Simulation summary

| Compound | Symmetry | System | Method | Formation enthalpy [eV atom⁻¹] |
|---|---|---|---|---|
| TiIn | P4/mmm | - | r²SCAN | -0.26 |
| Zr2TiN | P6_3/mmc | - | r²SCAN | -0.92 |
| K2Y2Bi2S | I4/mmm | - | r2SCAN+rVV10 | -1.24 |
| Rb2Ga2B2P4O16(OH)2 | P-1 | - | r²SCAN | -2.31 |
| Cu8Ag | I4/mmm | - | r²SCAN | 0.04 |
| Hf2Zn | I4/mmm | - | r2SCAN+rVV10 | -0.20 |
| Ca3RhSn3 | C2/m | - | r²SCAN | -0.75 |
| Y2NiRuO6 | P2_1/c | - | r²SCAN | -2.55 |
| Hf7N8 | P-1 | - | r²SCAN | -1.91 |
| Ta2GaC MAX phase | P6_3/mmc | - | GGA-PBEsol | -0.59 |
| CsCuSe4 | P2_12_12_1 | - | r2SCAN+rVV10 | -0.51 |
| Al2MoO6 | P4_2/mnm | - | r2SCAN+rVV10 | -2.77 |
| YCoAsO | P4/nmm | - | r²SCAN | -1.97 |
| dicobalt nitride | Pnnm | spin-paired calculation | r²SCAN | 0.21 |
| double perovskite La2MgRhO6 | - | - | r²SCAN | -2.79 |
| Nb3SI3Br4 | P3m1 | - | rev-vdW-DF2 | -0.88 |